First-principles data

Co2Mg5La4 in P2/m, #10; r²SCAN; formation energy from the elements: 0.02 eV per atom
C18H10N4O4Zn in P-1, #2; r2SCAN+rVV10; formation energy from the elements: -0.21 eV per atom
Mn2SrCsI8 in P-3, #147; r2SCAN+U+rVV10; formation energy from the elements: -1.12 eV per atom
Cd3Rb4Br10 in I4/mmm, #139; r2SCAN+rVV10; formation energy from the elements: -1.49 eV per atom
Hg3GeTe2F6 in P-3m1, #164; r2SCAN+rVV10; formation energy from the elements: -1.67 eV per atom
CrGeTe4 in Imma, #74; r2SCAN+rVV10; formation energy from the elements: -0.14 eV per atom
AgCs2Se6 in P-1, #2; r2SCAN+rVV10; formation energy from the elements: -0.57 eV per atom
InBi2S4F in C2/m, #12; r²SCAN; formation energy from the elements: -0.84 eV per atom
IrSr2Si in R3m, #160; r2SCAN+rVV10; formation energy from the elements: -0.58 eV per atom
Ir2BaSb2 in P2_1/m, #11; r²SCAN; formation energy from the elements: -0.58 eV per atom
ZnNi5 in Cmmm, #65; r²SCAN; formation energy from the elements: -0.07 eV per atom
PdLi2Rb3F9 in P-3m1, #164; r²SCAN; formation energy from the elements: -2.61 eV per atom
TiFr3Te3 in C2/m, #12; r2SCAN+rVV10; formation energy from the elements: -1.13 eV per atom
Al6Ni6Zr in Immm, #71; r²SCAN; formation energy from the elements: -0.61 eV per atom
ordered NiGe0.5Si0.5 in P2_1/m, #11; r²SCAN; formation energy from the elements: -0.36 eV per atom
Zn4Pt4La3 in Immm, #71; r²SCAN; formation energy from the elements: -0.96 eV per atom
Pt3PdCa4 in P4/mmm, #123; r²SCAN; formation energy from the elements: -0.87 eV per atom
Zn5Cu6V in Cmmm, #65; r²SCAN; formation energy from the elements: -0.04 eV per atom
Ta3YC4 in Cmmm, #65; r²SCAN; formation energy from the elements: -0.64 eV per atom
magnesium selenide in P4_2/mnm, #136; r2SCAN+rVV10; formation energy from the elements: -1.42 eV per atom [experiment: MgSe (phase not stated): formation enthalpy -65.2 kcal/mol (298 K)]
Y3Sc2Ag3 in Immm; r²SCAN; formation energy from the elements: -0.22 eV per atom
Mn2SnV3P6O24 in P1, #1; r2SCAN+U; formation energy from the elements: -2.46 eV per atom
Hf2RbSe4 in C2/m, #12; r2SCAN+rVV10; formation energy from the elements: -1.56 eV per atom
ordered Sr0.375Ca0.625 in Cmmm, #65; r²SCAN; formation energy from the elements: 0.02 eV per atom